First-principles data

bare TiN(100) surface versus an amorphous SiO2 surface with 4.1 OH per nm², initial uptake of (benzene)(1,3-cyclohexadiene)ruthenium after the inhibitor bis(dimethylamino)dimethylsilane (100 Pa; a layer with a one-molecule gap in each cell wherever it stays), under 10 Pa of precursor
functional: transition-state theory on optB88-vdW//r2SCAN+rVV10 (no better than guessing on published processes)
remark: r2SCAN+rVV10 missed its lab check on sticking probabilities; first steps on ideal surfaces, not a film's selectivity; one patch of a glass that a learned potential made; the limits are for a further step that takes 1 s or no time; the slab has a lower form; this approach missed its lab check on selectivity; uptake on SiO2 is rough; uptake on TiN(100) is rough
lower limit of lg(r_TiN(100)/r_SiO2) at 350 °C: 12.6
log10 of the TiN(100)/SiO2 uptake rate ratio, upper limit, at 350 °C: 15.4